DFT results

We ran MACE-MPA-0+D3(BJ) (machine-learned potential) on Ga3In3S2SeTe3 (#1) and found that its lowest optical phonon at the zone centre (negative if imaginary) is 43.41 cm⁻¹.
We ran r2SCAN+D3(BJ) on GaI2InSe2 (#8) (under biaxial strain of +1.5% in the (010) plane, other dimensions fixed) and found that its lowest optical phonon at the zone centre (negative if imaginary) is 25.86 cm⁻¹.